First-principles data

formula	symmetry	system	method	remark	result
Mg3Nb2O8	Cmce, orthorhombic	niobium self-interstitial (Nb_i), growth conditions giving the lowest defect formation energy	r2SCAN with HSE06 band edges	-	formation energy with Fermi level at valence band top (charge +5) -14.78 eV; formation energy with Fermi level at valence band top (charge +4) -12.34 eV; formation energy with Fermi level at valence band top (charge +2) -4.45 eV; formation energy with Fermi level at valence band top (charge +1) -0.45 eV; formation energy with Fermi level at valence band top (charge -1) 9.62 eV; formation energy with Fermi level at valence band top (charge -2) 15.18 eV
tetragonal barium titanium oxide	-	hafnium dopant on a barium site (HfBa), growth conditions giving the lowest defect formation energy	r2SCAN with HSE06 band edges	further charges may be stable; By its imaginary polar vibration the perfect crystal would distort at 0 K, and these numbers are for the undistorted form	formation energy with Fermi level at valence band top (charge +1) -1.30 eV; formation energy with Fermi level at valence band top (charge 0) 2.01 eV
BaV8O21	P-1, triclinic	molybdenum dopant on a vanadium site (Mo_V), 2i site at (0.46, 0.18, 0.08), under the growth conditions most favorable for the defect	r2SCAN with HSE06 band edges	further charges may be stable	formation energy with Fermi level at valence band top (charge +1) -2.13 eV; formation energy with Fermi level at valence band top (charge 0) 0.17 eV
MgSO4	Cmcm	V on Mg's site, in the growth that favours it most	r2SCAN with HSE06 band edges	-	formation energy with Fermi level at valence band top (charge +3) -3.00 eV; formation energy with Fermi level at valence band top (charge +2) -3.50 eV; formation energy with Fermi level at valence band top (charge +1) -2.42 eV; formation energy with Fermi level at valence band top (charge 0) 0.85 eV; formation energy with Fermi level at valence band top (charge -1) 8.65 eV
SrBiO2Br	Cmcm, orthorhombic	tin dopant on a bismuth site (SnBi), growth conditions giving the lowest defect formation energy	r2SCAN with HSE06 band edges	-	formation energy with Fermi level at valence band top (charge +1) -0.54 eV
BaBi2O6	P-31m, trigonal	bismuth-on-barium antisite defect (BiBa), in equilibrium with the competing phases the host would decompose into	r2SCAN with HSE06 band edges	-	formation energy with Fermi level at valence band top (charge +1) -0.75 eV
antiperovskite Ca3SnO	Pm-3m, cubic	chlorine dopant on an oxygen site (ClO), growth conditions giving the lowest defect formation energy	r2SCAN with HSE06 band edges	further charges may be stable	formation energy with Fermi level at valence band top (charge +1) 0.88 eV; formation energy with Fermi level at valence band top (charge 0) 1.25 eV
BaMgO2	Cmcm	interstitial Ba, in the growth that favours it most	r2SCAN with HSE06 band edges	further charges may be stable	formation energy with Fermi level at valence band top (charge +2) -2.14 eV